TaWMo2 (P4/mmm)
functional: EAM (force field)
lowest ω$_{opt}$(Γ) (< 0 if imaginary): 112.0 cm⁻¹

In$_7$P$_6$As (Imm2), sulfur replacing phosphorus (SP) (site 3 of 3), 1 in 12
functional: r2SCAN meta-GGA
cell length a: 4.222 Å
lattice parameter b: 29.45 Å
unit-cell parameter c: 5.955 Å
mean dopant–neighbour distance over the 4 closest atoms: 2.648 Å
relative variation of the volume per atom: 1.198 %

lanthanum nickel silicide (LaNi$_6$Si$_4$) (P$\bar{6}$m2), neutral vacancy on the silicon sublattice (VSi) (9-fold site), 33-atom cell, from the pure elements
functional: HSE06 hybrid DFT
remark: doubtful: it includes the strain energy of another functional's geometry
E$_{form}$: 3.36 eV

rhombohedral perovskite lanthanum aluminate, lead replacing lanthanum (PbLa), 1 in 8
functional: DFT-LDA
total magnetization of the cell: 0.926 μB
largest local spin magnetic moment μ$_{spin}$: 0.207 μB